First-principles data

According to r2SCAN ΔSCF on r2SCAN+rVV10 geometries, an O atom (in H2O2Zr; bonded to H and Zr) of the adsorbed product of the step O-H* + O-Zr(OH)3* → (O)2Zr(OH)2* + H2O (earlier: ZrCl4 binds at O-H and loses Cl as HCl, then H2O replaces the grafted group's Cl with OH, releasing HCl (three times)) on hydroxylated monoclinic HfO2 (-111) facet with 2.3 terminal OH and 2.3 μ-OH groups per nm² (surface coverage 0.76 nm⁻²) (remark: not checked against measurements; the product may have lower forms) has an O 1s core-level shift with respect to O bound to 2 H atoms in gaseous H2O of -2.89 eV, an O 1s CLS in the initial-state approximation, relative to O bonded to 2 H in an isolated H2O molecule of -0.02 eV and a final-state relaxation contribution to the O 1s chemical shift from oxygen bonded to 2 hydrogen atoms in the free H2O molecule of -2.87 eV.
According to transition-state theory on RPBE//r2SCAN+rVV10, the reaction O-B(OEt)2* + H2O → O-B(OH)(OEt)* + EtOH (co-reactant's ligand exchange; following O-H* + B(OEt)3 → O-B(OEt)2* + EtOH; the grafted B is bonded to one O of the surface) on hydroxylated α-cristobalite SiO2(101) (single silanols, 4.9 OH/nm²) (A_cell = 1.63 nm²) (remark: r2SCAN+rVV10 missed its lab check on barriers) has a common logarithm of the reaction rate in s⁻¹ per open site under 1 Torr of reactant gas at 100 °C of -5.9, a common logarithm of the reaction rate in s⁻¹ per open site under 1 Torr of reactant gas at 200 °C of -4.5, a common logarithm of the reaction rate in s⁻¹ per open site under 1 Torr of reactant gas at 300 °C of -3.6, a common logarithm of the reaction rate in s⁻¹ per open site under 1 Torr of reactant gas at 400 °C of -3.0, a common logarithm of the rate coefficient in s⁻¹ for reaction from the adsorbed state at T = 100 °C of 0.9 and a common logarithm of the rate coefficient in s⁻¹ for reaction from the adsorbed state at T = 200 °C of 3.2.